Calculated properties

Calculations on the removal of one surface atom as HfF4(g) on initially bare m-HfO2(-111) at an oxygen replacement density of 5.3 nm⁻², with 2 F taking the place of each O (1.31 nm² surface cell) with RPBE//r²SCAN+rVV10 (remark: not checked against measurements; an upper bound) yield a removal energy (at the easiest site found, with any ligands taken from the surface) of 2.27 eV.